formula; symmetry; system; functional; remark; substitution energy E_sub [eV]
trigonal PtBi2; No. 157; point defect Sn_Bi (site 2 of 3), 1 in 18; GGA-PBEsol; -; -0.2
triclinic SnSSe; No. 1; point defect Al_Sn (next to 5 S and 1 Se), 1 in 8; LDA; doubtful: it includes the strain energy of another functional's geometry; -0.9
trigonal NbN; No. 164; point defect C_N, 1 in 18; MACE-MPA-0 (machine-learned potential); -; 1.5
TiSTe; -; point defect As_Te in a sheet, 1 in 12; PET-MAD-S 1.6 (machine-learned potential); -; 0.8
rhombohedral Sb2SSeTe; No. 160; point defect P_S, under -1.5% of biaxial strain in the (0001) plane, 1 in 7; PET-OMat-S (machine-learned potential); doubtful: it includes the strain energy of another functional's geometry; 0.8
orthorhombic Ti2CN; No. 59; point defect O_N, 1 in 8; SevenNet-0 (machine-learned potential); -; -1.9
MgCr2O4; I41/amd; F substituting for O, 1 in 16; GGA-PBEsol; -; 1.3
monoclinic ordered Ga0.75Al0.25N; No. 6; point defect Ge_Ga (site 1 of 3), 1 in 12; GGA-PBEsol; -; 2.3
Pb3ZrTi2O9; Pmm2; Cu substituting for Pb (site 2 of 2), 1 in 6; LDA; doubtful: it includes the strain energy of another functional's geometry; 2.3
trigonal TaWS3Se; No. 156; point defect Te_Se (next to 3 W), 1 in 6; LDA; doubtful: it includes the strain energy of another functional's geometry; 0.9
monoclinic HfSn2SiO8; No. 12; point defect Al_Sn, 1 in 6; GGA-PBE; -; -2.0
Cu2O; Pn-3m; Zn substituting for Cu, 1 in 16; r²SCAN; doubtful: it includes the strain energy of another functional's geometry; 0.4
Li2TiWO6; R3; Ta substituting for W, 1 in 4; WC; doubtful: it includes the strain energy of another functional's geometry; -0.1
VTiSi2; Cmmm; Hf substituting for V, 1 in 8; MACE-MPA-0 (machine-learned potential); -; -0.2
monoclinic ordered Hf0.2Zr0.8N; No. 12; point defect O_N (site 1 of 3), 1 in 15; r2SCAN+rVV10; doubtful: it includes the strain energy of another functional's geometry; -1.4
zinc-blende CdTe; -; point defect Cu_Cd, 1 in 16; GGA-PBEsol; -; 1.1